Crystal	Space group	System	Theory	Result
Co6FeGa5	Cmmm	(010)-oriented surface, 6.0 Å film	PBEsol	surface formation energy 1.71 J/m^2
Sn3Ge4C	P3m1	(11-20) surface, 6.1 Å film	WC	electron work function 4.31 eV
TaCu2Al	P4/mmm	-	r²SCAN+SOC	DOS within ~0.4 eV of EF 0.472 states/eV per atom
Ag2Mg5Zn	Pbam	-	r²SCAN+D3(BJ)-ATM	DOS within ~0.4 eV of EF 0.279 states/eV per atom